DFT results

With r2SCAN meta-GGA, we obtain for Pd9HfPb2 (P-3m1) a density of states within about 0.4 eV of the Fermi energy of 0.219 states/eV per atom. Calculations on Mg2Sn5S5Se2 (R3m) with HISS yield a density of states within about 0.4 eV of the Fermi energy of 0.035 states/eV per atom. With HSE06 hybrid DFT, we obtain for HfPt6Al (Amm2) a density of states within about 0.4 eV of the Fermi energy of 0.378 states/eV per atom. With optPBE-vdW, we obtain for SrMnIrAs2 (F222) (uniaxial strain ε = +1.6% along [001]) a density of states within about 0.4 eV of the Fermi energy of 0.523 states/eV per atom, a largest local magnetic moment (spin contribution) of 2.724 μ_B, an E_strain of 0.589 meV/atom and a stress along the uniaxial loading direction (positive for tension) of 0.705 GPa. Calculations on RuNiCu9Al (P3m1) with MS0 yield a density of states within about 0.4 eV of the Fermi energy of 0.604 states/eV per atom. With r2SCAN meta-GGA, we obtain for ZrNiGe (Pnma) (uniaxial strain ε = -1% along [010]) a density of states within about 0.4 eV of the Fermi energy of 0.418 states/eV per atom, an E_strain of 0.887 meV/atom and a stress along the uniaxial loading direction (positive for tension) of -1.839 GPa. Calculations on Sr3TiFe2O9 (P4/mmm) (uniaxial strain ε = -0.8% along [110]) with TASK yield a density of states within about 0.4 eV of the Fermi energy of 0.112 states/eV per atom, a near-E_F spin polarization of 41.75 % and a largest local magnetic moment (spin contribution) of 3.610 μ_B. With BEEF-vdW, we obtain for MnRh7 (Fm-3m) a density of states within about 0.4 eV of the Fermi energy of 1.242 states/eV per atom and a largest local magnetic moment (spin contribution) of 3.253 μ_B. With LAK, we obtain for TaMoRu2Ni2Si6 (Cm) (+3% uniaxial strain along [001]) a density of states within about 0.4 eV of the Fermi energy of 0.319 states/eV per atom. Calculations on Ta2WMoSe8 (P-6m2) (uniaxial strain ε = +1.6% along [11-20]) with HSE06+D3(BJ) yield a density of states within about 0.4 eV of the Fermi energy of 0.271 states/eV per atom. Calculations on MnFePtNi (Pmmm) (external pressure of 3 GPa) with BLYP yield a density of states within about 0.4 eV of the Fermi energy of 0.867 states/eV per atom and a largest local magnetic moment (spin contribution) of 3.166 μ_B. Calculations on Cr4VSe8 (P-3m1) with r2SCAN meta-GGA yield a density of states within about 0.4 eV of the Fermi energy of 0.426 states/eV per atom, a near-E_F spin polarization of 77.82 % and a largest local magnetic moment (spin contribution) of 3.038 μ_B. With BEEF-vdW, we obtain for La3YAu4Sn4 (C2/m) a density of states within about 0.4 eV of the Fermi energy of 0.497 states/eV per atom. Calculations on TiCoSi (Pnma) (-0.8% biaxial strain parallel to (001)) with MGGAC yield a density of states within about 0.4 eV of the Fermi energy of 0.698 states/eV per atom. With MS-B86bl, we obtain for Nb3Ru5Ni4 (Pmmm) (-3% biaxial strain in the (100) plane) a density of states within about 0.4 eV of the Fermi energy of 0.757 states/eV per atom. Calculations on Ag2Cu7Sn3 (P3m1) with r2SCAN meta-GGA yield a density of states within about 0.4 eV of the Fermi energy of 0.214 states/eV per atom. Calculations on Na2ScRuO6 (I4/mmm) with vdW-DF yield a density of states within about 0.4 eV of the Fermi energy of 0.395 states/eV per atom. With r2SCAN meta-GGA, we obtain for Rh3Ni3Ag2Al8 (P4/mmm) (same cell size and shape as Rh3Ni3Cu2Al8) a density of states within about 0.4 eV of the Fermi energy of 0.374 states/eV per atom, an arithmetic mean of the Voigt and Reuss shear moduli of 79.03 GPa, a modulus of elasticity (Hill average) of 211.6 GPa, an elastic stiffness constant C11 of 361.5 GPa, an elastic stiffness constant C12 of 100.1 GPa and an elastic stiffness constant C13 of 191.7 GPa. With DFT (PBEsol), we obtain for CrTe2 (chromium ditelluride) (C2/m) (up-up-down magnetic order) a density of states within about 0.4 eV of the Fermi energy of 0.591 states/eV per atom, a near-E_F spin polarization of 16.59 % and a largest local magnetic moment (spin contribution) of 2.618 μ_B. With DFT (PBEsol), we obtain for Zr2Ti2Fe2As3 (Imm2) a density of states within about 0.4 eV of the Fermi energy of 0.803 states/eV per atom, a near-E_F spin polarization of -20.90 %, a largest local magnetic moment (spin contribution) of 1.254 μ_B and a relative energy E_rel (reference: Amm2 ordering) of 16.08 meV/atom. Calculations on MnBPb (P21/m) (up-up-down-down magnetic structure) with HSE06 hybrid DFT yield a density of states within about 0.4 eV of the Fermi energy of 0.409 states/eV per atom and a largest local magnetic moment (spin contribution) of 3.365 μ_B. Calculations on Fe2OTeCl2 (Pmmn) (at 1 GPa) with r2SCAN+rVV10 yield a density of states within about 0.4 eV of the Fermi energy of 0.424 states/eV per atom and a near-E_F spin polarization of -10.95 %. Calculations on RuSe4 (C2/m) with r2SCAN+rVV10 yield a density of states within about 0.4 eV of the Fermi energy of 0.312 states/eV per atom. Calculations on Zr3Bi2As (Cmcm) with r2SCAN meta-GGA yield a density of states within about 0.4 eV of the Fermi energy of 0.506 states/eV per atom, an arithmetic mean of the Voigt and Reuss shear moduli of 64.27 GPa, a modulus of elasticity (Hill average) of 159.4 GPa, a ν_H of 0.240, an aggregate compressional wave velocity V_P of 4.544 km/s and a transverse elastic wave velocity in the polycrystal of 2.657 km/s.